DFT results

Within PBE, Cd3SiO (Pm-3m) is found to have a lowest zone-centre optic mode frequency (negative when imaginary) of -86.98 1/cm.
Tl2OsCl3Br3 (Fmm2) (+3.6% biaxial strain in the (001) plane) was studied in PBEsol, where its magnetization M equals 0.22 Bohr magnetons per atom.